## otherwise hydrogen-terminated Si(110) surface, reaction F* + H* → HF(g) (recombinative desorption) at two bonded surface atoms (Si-F and Si-H), 1.25 nm² supercell
rev-vdW-DF2//r2SCAN+rVV10 results
remark: not checked against measurements
reaction energy to the separated products: 3.01 eV
surface reaction energy excluding product desorption: 2.78 eV
desorption energy of the volatile product: 0.23 eV

## the reaction CNH* → CN* + H* on Ni/Si-terminated NiSi(111)
r2SCAN+rVV10//rev-vdW-DF2 results
remark: not checked against measurements
energy change of the surface reaction, each species adsorbed on its own: -0.05 eV

## a-Al₂O₃ with a surface OH coverage of 7.2 per nm², reaction OH* + BuPO3H2 → O2P(OH)Bu* + H2O (BuPO3H2 = butylphosphonic acid), surface cell area 1.11 nm²
HSE06-D3(BJ)//r2SCAN+rVV10 results
remark: not checked against measurements; one patch of a glass that a learned potential made; other bonds change too; the path is probably at a poor site; the slab has a lower form
reaction energy from the separated reactants to the adsorbed products: -1.68 eV
reaction energy between isolated reactants and isolated products: -0.65 eV
ΔE_des (gaseous product): 1.03 eV

## bare Rh(111), reaction Co(C5H5)(CO)* → Co(C5H5)* + CO* (further dissociation; following CoCp(CO)2 → Co(C5H5)(CO)* + CO*; the grafted Co is bonded to three Rh of the surface), 0.99 nm² cell
rev-vdW-DF2//r2SCAN+rVV10 results
remark: not checked against measurements; its electronic state is in doubt; r2SCAN+rVV10's magnetism here may be an artefact
reaction energy, E(products) − E(reactants): -0.11 eV
reaction energy to the product, at the best site found: -0.24 eV

## CH₃CH₂CH₂CH₃(ads) → CH₃CH₂CH₂CH₂(ads) + H(ads) on TiN(100) with mixed N/Ti termination
RPBE//rev-vdW-DF2 results
remark: not checked against measurements
energy change of the surface reaction, each species adsorbed on its own: 1.27 eV

## Si₃₆N₂₂C₂₈H₅₄ model of a-SiCN:H at 39 at% H, reaction Si-H + HF → Si-F + H2 of one molecule with one Si-H bond, for a single site chosen for its low-energy transition state, bond length 1.49 Å, the Si under attack bound to 1 H, 2 N and 1 C and the departing H to 1 Si
r2SCAN on r2SCAN+rVV10 geometries results
remark: the same calculation in r2SCAN+rVV10 missed its lab check on reaction energies; the glass is a bond-switching model
final-state energy relative to the free reactant molecule and pristine glass (by-product in the gas phase, negative if exoergic): -1.59 eV

## Ir(CH₂CHCH₂)₂* → Ir(CH₂CHCH₂)(CH₂CHCH)* + H* step on the Si-terminated IrSi(011) slab (axes b < a < c)
rev-vdW-DF2 results
remark: this method puts whole depositions too far uphill
energy change of the surface reaction, each species adsorbed on its own: -0.05 eV

## hydroxylated β-Ga2O3(010), with 5.8 terminal OH and 5.8 bridging OH per nm², reaction O-GaMe2* → O-Ga(CH2)* + CH4 (hydrogen transfer between ligands; following O-H* + GaMe3 → O-GaMe2* + CH4; the grafted Ga is bonded to one O and one OH of the surface), 1.37 nm² cell
r2SCAN+rVV10 results
remark: not checked against measurements; other bonds change too
reaction energy to the separated products: 0.23 eV
surface reaction energy excluding product desorption: 0.12 eV
desorption energy of the volatile product: 0.11 eV

## amorphous SiO2 with 4.1 OH per nm², reaction Ru(dmbd)(CO)3 → Ru(dmbd)(CO)2* + CO (Ru(dmbd)(CO)3 = tricarbonyl(2,3-dimethylbutadiene)ruthenium) at a full inhibitor layer of (dimethylamino)trimethylsilane (bound by SiMe3(NMe2) + H* → SiC3H9* + C2H7N; 2.8 per nm²), less one molecule per cell,, 1.45 nm² cell
ωB97M-V//r2SCAN+rVV10 results
remark: not checked against measurements; a spectator ligand has slipped on or left its metal; one patch of a glass that a learned potential made; the slab has a lower form
reaction energy between isolated reactants and isolated products: 1.64 eV

## Langmuir–Hinshelwood step cyclo[C(C(CH₂)₂)CH(O)CHC(C)CHCH](a) + O(a) → cyclo[C(C(CH)(CH₂))CH(O)CHC(C)CHCH](a) + OH(a) over Ru(0001)
optB88-vdW//rev-vdW-DF2 results
remark: not checked against measurements
energy change of the surface reaction, each species adsorbed on its own: 1.05 eV

## the reaction MoCpCl2* → MoCpCl* + Cl* on Mo(110)
rev-vdW-DF2 results
remark: this method puts whole depositions too far uphill
energy change of the surface reaction, each species adsorbed on its own: -0.79 eV

## H₂* → 2 H* on EtCp-precovered Ir(111) (2.5 EtCp/nm²), supercell area of 1.61 nm²
r2SCAN+rVV10//rev-vdW-DF2 results
remark: not checked against measurements; it may split as it lands
energy change of the surface reaction, each species adsorbed on its own: -1.03 eV

## a-Si₃N₄ with 4.3 NH₂/nm² and 4.3 NH/nm², reaction [CHO2]* + HfCl4 → Cl* + [CHO2]HfCl3 at a full inhibitor layer of HCOOH (bound by HCOOH + NH2* → CHO2* + NH3; 4.3 per nm²), less one molecule per cell,, surface cell area 1.16 nm²
r2SCAN+rVV10 results
remark: not checked against measurements; its edge-sharing tetrahedra may be unusually reactive; one patch of a glass that a learned potential made; the slab has a lower form
reaction energy from the separated reactants to the adsorbed products: -0.84 eV
reaction energy between isolated reactants and isolated products: 0.28 eV

## NH₃_ads → NH₂_ads + H_ads on silicon-terminated CoSi₂(111)
r2SCAN+rVV10//rev-vdW-DF2 results
remark: not checked against measurements
energy change of the surface reaction, each species adsorbed on its own: -0.49 eV

## Ta(NH₂)F₅_ads → Ta(HF)(NH)F₄_ads on TaN(10-11) (ε phase, N surface termination)
r2SCAN+rVV10//rev-vdW-DF2 results
remark: this method puts whole depositions too far uphill; a bond is so stretched that an adsorbate may be little more than its pieces
energy change of the surface reaction, each species adsorbed on its own: 0.75 eV

## reaction cyclo[CH2CH2CHCHCH]* → CpH* + H* on Al-terminated θ-CuAl2(001)
rev-vdW-DF2 results
remark: not checked against measurements
energy change of the surface reaction, each species adsorbed on its own: 0.36 eV